DFT results

decomposition of chemisorbed or physisorbed AlClF to surface-bound AlCl and F on Al/Ni-terminated NiAl(110)
functional: harmonic transition-state theory on RPBE//rev-vdW-DF2
log10(k1/s⁻¹), forward step, T = 200 °C: 5.5
log10(k1/s⁻¹), forward step, T = 300 °C: 6.8
log10(k1/s⁻¹), forward step, T = 400 °C: 7.8
base-10 logarithm of the per-site reverse rate constant in s⁻¹ at 300 °C and unit coverages: 12.0

reaction Ru(cymene)(tmm)* → Ru(CH2C(CH)CH2)(cymene)* + H* on Ru(0001) precovered with 10.1 H per nm², 1.59 nm² cell, cymene: p-cymene, tmm: trimethylenemethane
functional: harmonic transition-state theory on rev-vdW-DF2
remark: this method missed its lab check on clean surfaces' barriers; the search may have missed a lower arrangement of the layer; any barrier to entering the layer is left out; may be too fast, as any rise to the separated fragments isn't counted
log10 γ (reaction probability per gas-phase collision with the surface, no blocking by the layer, 300 °C): 0.0

O vacancy occupied by two H in amorphous In-Ga-Zn oxide with In:Ga:Zn = 2:3:1
functional: HISS
remark: a learned potential made the glass; not checked against measurements
σ over sites of the H insertion energy per atom, from H₂ gas into the vacancy, empty charge state 0, filled charge state 0, EF = CBM: 0.20 eV
σ over sites of the H insertion energy per atom, from H₂ gas into the vacancy, empty charge state +2, filled charge state 0, EF = CBM: 0.45 eV

Si₂N₂O (disilicon dinitride oxide) in #36, Ti_Si defect, charge -1, spin 1/2, about C1 symmetry, nucleus: Ti with 1 O at 1.84 Å and 3 N at 1.95 to 1.97 Å, part of the defect and with the most spin
functional: PBEsol on HSE06 geometries
Voronoi atomic spin population ρ: 0.819 electrons

monoclinic zirconium dioxide in #14, nearest-neighbor C_O–V_O pair, charge 0, on the O site with 3 Zr at 2.05 to 2.16 Å and the O site with 4 Zr at 2.15 to 2.27 Å, atom: Zr with 5 O at 2.07 to 2.32 Å and 1 C at 2.09 Å, 2.1 Å from the defect
functional: r²SCAN ΔSCF
remark: such values missed their lab check, which had only other elements
binding-energy shift of the Zr 3d photoemission peak from its position in the defect-free material: -1.19 eV
initial-state contribution to the Zr 3d core-level shift relative to the perfect crystal: -0.84 eV
final-state relaxation contribution to the Zr 3d BE shift from the perfect-lattice value: -0.35 eV

non-crystalline Ga-Zn oxide of metal composition Ga:Zn = 2:1, Zn atom (neighbours O at 1.93, 1.94, 1.98 and 2.06 Å; nearest metal Ga at 3.06 Å; 2.32 Å from the defect) at interstitial H (charge +1; as a hydroxyl; nearest metals Zn at 2.3 Å, Ga at 2.4 Å, Zn at 2.6 Å, Zn at 2.8 Å and Ga at 3.1 Å)
functional: HSE06 on r²SCAN geometries
remark: such values missed their lab check; a learned potential made the glass
⁶⁷Zn C_Q: -22.3 MHz
asymmetry ηQ of the quadrupole coupling tensor: 0.82

bare Ta(110), ordered monolayer of the thiol C12H26S (R-SH → RS* + ½ H2, R = dodecyl), 3.72 molecules per nm², 2 per cell
functional: rev-vdW-DF2
remark: this kind of calculation missed its lab check
coating thickness t (highest atom of the surface before coating to highest atom of the monolayer, H ignored): 12.5 angstrom

bare monoclinic-phase HfO₂ (001) substrate, surface Hf atom (bonded to 4 O, and to O of the adsorbate; 0.8 Å below the adsorbate-free surface's top heavy atom) beside intact adsorbed MoO2Cl2, at a coverage of 0.95/nm²
functional: r²SCAN ΔSCF on r²SCAN+rVV10 geometries
remark: its lab check passed, but had no case like this; the surface is metastable, as it has a lower form; partly dissociated, with a bond stretched by over 18%; at best metastable, as a reacted form is lower; a bond of the surface opens; less sure for a transition metal in a compound
Hf 4f7/2 CLS relative to the substrate component: -0.13 eV
initial-state contribution to the substrate-referenced hafnium 4f7/2 binding-energy shift: -0.30 eV
core-hole screening contribution to the Hf 4f7/2 BE shift relative to the substrate signal: 0.17 eV

gaseous WHCl5, name: pentachlorohydridotungsten
functional: ωB97M-V without VV10//ωB97X-D3(BJ)
remark: not checked against measurements
mean static electronic polarisability: 18.2 Å³

amorphous SiO2 with 4.1 OH per nm², etch step (*O)2SiF2 + HF(g) + HF(g) → (*O)SiF3 + *OH + HF(g) (HF breaking the Si-O back bond, with a second HF as the proton's relay), at a site where one Si atom starts bonded to F at 1.58, F at 1.58, O at 1.59, O at 1.61 Å, 1.45 nm² cell
functional: HSE06-D3(BJ)//r²SCAN+rVV10
remark: not checked against measurements; a better way to the gas may need less; one patch of a glass that a learned potential made; one site of one small amorphous model; the reference surface relaxed to a lower form; the surface is metastable, as it has a lower form
E_des of the gaseous product: 0.67 eV

H-passivated Si(100)-2×1 with each dimer atom bonded to one H, reaction SiH2I2 → SiH2I* + I* (opening one of the surface's Si-Si bonds), 1.18 nm² supercell, gas pressure 10 Pa
functional: transition-state theory on r²SCAN+rVV10
remark: this method missed its lab check on sticking probabilities; with estimated vibrations
log10 of the forward prefactor in s⁻¹ at 250 °C, with the adsorbed state as the initial state: 13.1
common logarithm of the forward reaction rate coefficient (per second, from the adsorbed state) at 250 °C: -4.9

3R-molybdenum disulphide, Tiᵢ defect
functional: r²SCAN+rVV10
closest titanium–sulfur distance, charge state +2: 2.42 angstrom

interstitial O in amorphous Ga2O3, at a site where it rests at charge 0 as a peroxide ion, with O bonded to Ga at 1.95 Å, Ga at 1.97 Å, and O bonded to Ga at 1.91 Å, Ga at 2.03 Å
functional: r2SCAN meta-GGA
remark: a learned potential made the glass; not checked against measurements, and a related check on crystals missed; the RPA puts such levels lower in energy; one site in one model
(0/-2) charge transition level below the CBM: 1.44 eV

isolated Ag atom on a suspended pristine 1H-WSe₂ monolayer, in its adsorbed configuration
functional: r²SCAN+rVV10
remark: this method missed its lab check
perpendicular distance from the mid-plane of the sheet: 3.83 angstrom

the gas-phase dissociation RuS3 → RuS2 + S
functional: PBE0-D3(BJ)//ωB97X-D3(BJ)
remark: not checked against measurements; a ground state's spin is unsure
bond dissociation energy D_0: 3.83 eV

wurtzite-phase AlN(0001) layer between two platinum (001) contacts held at the same potential, film thickness 8 cation planes, face-centered cubic platinum strained in-plane to match the film, atomically sharp interfaces, single-domain state
functional: PBEsol on r²SCAN+rVV10 geometries
remark: the same calculation in HSE06 missed its lab check
n-type Schottky barrier with polarisation pointing away from the interface: 2.94 eV
electron barrier height for polarization directed toward the interface: 3.08 eV
φBp at the interface where P points from the electrode into the film: 1.28 eV
p-type Schottky barrier with polarisation pointing towards the interface: 1.14 eV